Be₅SSe₄ (R3m, No. 160) by r2SCAN+rVV10 → bulk modulus 84 GPa
As₄Ga₂In₂TeZn (Cm, No. 8) by r2SCAN+rVV10 → bulk modulus 63 GPa
intermetallic RbSrBi (Pnma, No. 62) by r²SCAN → bulk modulus 19 GPa
intermetallic YZrPd₆ (Fm3̄m, No. 225) by r²SCAN → bulk modulus 163 GPa
PrAs (Fm-3m) by r2SCAN+rVV10 → bulk modulus 75 GPa
Ni₅ZnAl₃Ge (nickel zinc aluminum germanide) (R3m, No. 160) by r²SCAN → bulk modulus 176 GPa
intermetallic Cu₅AgBe₃Al (P4mm, No. 99) by r²SCAN → bulk modulus 145 GPa
VCoSi (P-62m) by r²SCAN → bulk modulus 197 GPa
MgV₂B₆ (magnesium vanadium boride) (P6/mmm, No. 191) by r²SCAN → bulk modulus 227 GPa
AsBF₄Zn₂ (C2, No. 5) by r2SCAN+rVV10 → bulk modulus 31 GPa
NaAsN2 (I-42d) by r2SCAN+rVV10 → bulk modulus 104 GPa
Cu₃P₆Si₃Sn₂ (I4̄3m, No. 217) by r²SCAN → bulk modulus 82 GPa
Pr23Ru7Tl4 (P63mc) by r²SCAN → bulk modulus 54 GPa
ZnGa₄Se₅ (zinc gallium selenide) (P3̄m1, No. 164) by r²SCAN → bulk modulus 23 GPa
Rb₁₂Th₆Se₁₉ (rubidium thorium selenide) (P1, No. 1) by r2SCAN+rVV10 → bulk modulus 30 GPa
intermetallic TiNb₄W₂Zn (P4mm, No. 99) by r²SCAN → bulk modulus 183 GPa